First-principles data

hybrid DFT (HSE06) gives the Ge-Ge pair (GeAl–GeAl) in aluminium nitride (charge +1, spin 1/2, about Cs symmetry, nucleus: Al with 4 N at 1.87 to 1.89 Å, 3.17 Å from the atom with the most spin, mean of 2 alike) (remark: this charge is never the stable one; the isotropic part lacks core polarization) a ²⁷Al principal hyperfine constant Aii (smallest in magnitude) of -8.29 MHz, an intermediate-magnitude principal component of A(²⁷Al) of -8.97 MHz and a largest-magnitude principal value of the ²⁷Al hyperfine tensor of -9.72 MHz.
hybrid DFT (HSE06) gives the Hf-C pair (HfAl–CAl) in sapphire (aluminum(III) oxide) (charge +1, spin 1/2, about C3 symmetry, nucleus: Al with 6 O at 1.82 to 2.14 Å, 3.19 Å from the atom with the most spin, mean of 3 alike) (remark: this charge is never the stable one; the isotropic part lacks core polarization) a ²⁷Al principal hyperfine constant Aii (smallest in magnitude) of 10.8 MHz, an intermediate-magnitude principal component of A(²⁷Al) of 10.9 MHz and a largest-magnitude principal value of the ²⁷Al hyperfine tensor of 14.9 MHz.